PET-OMAD-S (machine-learned potential) predicts that Al3NSb2 (space group I-4m2) has a V/N of 20.9 Å³ per atom.
optB88-vdW gives trigonal PtPbSbO6 (space group P312) a density of states within about 0.2 eV of the Fermi energy of 0.351 states/eV per atom.
PBEsol gives trigonal AlBP2 (space group P3m1) (+1% uniaxial strain along [1-100]) a strain energy per atom of 0.869 meV atom⁻¹ and a uniaxial tensile stress (negative in compression) of 1.799 GPa.
PET-OMat-S (machine-learned potential) gives orthorhombic Ge2SeTe (space group Pmm2) a V/N of 26.2 Å³ per atom.
r²SCAN+D3(BJ) gives tetragonal ZrTiPt2Si2 (space group P-4m2) an E_f of -1.08 eV/atom.
PBEsol predicts that orthorhombic NiCu2 (space group Cmcm) has an E_f of 0.02 eV/atom.
r2SCAN predicts that tetragonal Sc2HfCdC (space group P4/mmm) has a computed Eg of 0.00 eV.
r2SCAN predicts that hexagonal TlScS2 (space group P6_3/mmc) has an E_f of -1.60 eV/atom.
MACE-MPA-0 (machine-learned potential) gives orthorhombic Ti3W2Zn (space group Cmmm) an E_f of -0.06 eV/atom.
SOGGA predicts that tetragonal Cd4HgSeTe4 (space group I-4m2) (remark: without LO-TO splitting) has a highest phonon wavenumber at q = 0 (without LO–TO splitting) of 170 cm-1.
BEEF-vdW predicts that trigonal Bi3Sb2Se (space group P-3m1) has a density of states within about 0.2 eV of the Fermi energy of 0.688 states/eV per atom.
MACE-MPA-0 (machine-learned potential) predicts that La2O2Te (space group P-3m1) has an elastic stiffness coefficient c44 of 45.74 GPa, a Poisson's ratio (Voigt–Reuss–Hill average) of 0.278, an isotropic aggregate VP of 4.312 km s⁻¹, an isotropic aggregate VS of 2.390 km s⁻¹ and a Debye characteristic temperature from elastic data of 280.0 K.
PET-OMat-S (machine-learned potential) gives triclinic BeZnSi2Sb3P (space group P1) a V/N of 24.2 Å³ per atom.
LDA predicts that orthorhombic W2Co (space group Fmmm) has a density of states within about 0.2 eV of the Fermi energy of 0.540 states/eV per atom and a Fermi-surface average of vF of 4.918 10⁵ m/s.
r2SCAN predicts that CdIn2Te2Se2 (space group C2) has a hole effective mass (harmonic mean over directions) of 0.260 mₑ and a maximum phonon frequency at Γ (simulation cell) of 198.0 cm-1.
PET-MAD-S 1.6+D3(BJ) (machine-learned potential) predicts that tetragonal Ga3BAs4 (space group P-4m2) (remark: without LO-TO splitting) has a highest phonon wavenumber at q = 0 (without LO–TO splitting) of 581 cm-1.